InCrO4F [C2/m] | r2SCAN meta-GGA | theoretical Eg^dir 2.83 eV
NaLi2AsO4 [Pmn21], conduction-band electrons | HSE06 + SOC | peak relaxation-time-normalized power factor at 300 K 3.0 ×10¹⁰ W/(m K² s) | peak relaxation-time-normalized power factor at 600 K 8.2 ×10¹⁰ W/(m K² s) | peak relaxation-time-normalized power factor at 900 K 15 ×10¹⁰ W/(m K² s)
chromium oxide hydroxide [Pmn21] | r2SCAN+U | specific heat at constant volume at 298 K 0.646 kJ/(kg K)
Cd2OSe [I-42d], conduction-band electrons | HSE06 + SOC | Seebeck coefficient (1e+18 cm⁻³ doping, 300 K) -215 uV/K | Seebeck coefficient (1e+19 cm⁻³ doping, 300 K) -73 uV/K
Cu2InGaO4 [P-3m1] | r2SCAN meta-GGA | energy above hull (E_hull) 66 meV/atom | atomization energy per atom 4.41 eV atom⁻¹ | mass density 6.36 g/cm^3
Cu3TaTe2S2 [Cmm2], at 300 K | r2SCAN meta-GGA | upper cut-off frequency enclosing 50% of the integrated spectral thermal conductivity κ(ω) for 100 nm grains 44 cm-1 | upper cut-off frequency enclosing 90% of the integrated spectral thermal conductivity κ(ω) for 100 nm grains 68 cm-1
Pd3As2S8 [P-3m1] | HSE06 hybrid DFT | electronic dielectric constant 6.30 | refractive index 2.51 | refractive index anisotropy (Δn) 0.159 | sub-bandgap reflectance 0.185 | electronic polarizability 46.8 Å³ per formula unit
AgAl3As2Se2 [P-4m2] | r2SCAN meta-GGA | specific heat at constant volume at 298 K 0.363 kJ/(kg K)
tetragonal cuprous sulfide | r2SCAN meta-GGA (remark: signs depend on the cell's orientation) | piezoelectric matrix element d14 (strain-charge form) -1.7 pC/N
CaAgScF6 [P42nm] | r2SCAN meta-GGA | refractive index for light polarized perpendicular to the c axis 1.510 | refractive index nc (E ∥ c) 1.538
sodium orthotitanate [P-1], conduction-band electrons | HSE06 + SOC | peak relaxation-time-normalized power factor at 300 K 3.3 ×10¹⁰ W/(m K² s) | peak relaxation-time-normalized power factor at 600 K 9.1 ×10¹⁰ W/(m K² s) | peak relaxation-time-normalized power factor at 900 K 16 ×10¹⁰ W/(m K² s)
Li2CrF6 [P21/c] | r2SCAN+U | phonon cutoff frequency 717 cm-1 | highest long-wavelength LO phonon frequency ωLO 717 cm-1 | ⟨ωph⟩ 328 cm-1 | Debye temperature from the mean phonon frequency 628 K | largest gap in the vibrational density of states (VDOS) 15 cm-1 | energy of zero-point lattice vibrations 60.9 meV/atom